First-principles data

Within LAK on r²SCAN geometries, a Ga atom (neighbours O at 1.84, 1.85, 1.85 and 1.89 Å; nearest metal Ga at 3.06 Å; 4.18 Å from the defect) at an O vacancy (charge +1; the missing O was bonded to 1 In, 1 Ga and 2 Zn; nearest metals Ga at 1.8 Å, Zn at 2.1 Å, In at 2.3 Å, Zn at 2.7 Å and Ga at 3.5 Å) in a-InGaZnO<sub>4</sub> cooled at a rate of 270 × 10¹² K/s (remark: not checked against measurements; a learned potential made the glass; it may ionize in a larger cell; the isotropic part lacks core polarization; this form is never the stable one in HSE06) is found to have an A<sub>iso</sub>(⁶⁹Ga) of 73.5 MHz, a ⁶⁹Ga principal hyperfine coupling (smallest in magnitude) of 69.0 MHz, a gallium-69 principal hyperfine parameter A of intermediate magnitude of 69.4 MHz and a principal ⁶⁹Ga HFCC (largest in magnitude) of 82.0 MHz.
A Ga atom (neighbours O at 1.86, 1.96, 1.97, 2.03, 2.13 and 2.22 Å; nearest metal Ga at 2.93 Å; 3.04 Å from the defect) at interstitial H (charge 0; as H on metal; nearest metals Ga at 1.8 Å, Ga at 2.3 Å, Ga at 2.7 Å, Ga at 3.0 Å and Ga at 3.0 Å) in a-Ga<sub>2</sub>O<sub>3</sub> was studied in DFT (r2SCAN) (remark: a learned potential made the glass; this method's Ga and In couplings were 30 to 70% too small in two measured radicals; the isotropic part lacks core polarization; this form is never the stable one in HSE06), where its A<sub>iso</sub>(⁶⁹Ga) equals -15.5 MHz, its ⁶⁹Ga principal hyperfine coupling (smallest in magnitude) equals -14.7 MHz, its gallium-69 principal hyperfine parameter A of intermediate magnitude equals -15.7 MHz and its principal ⁶⁹Ga HFCC (largest in magnitude) equals -16.1 MHz.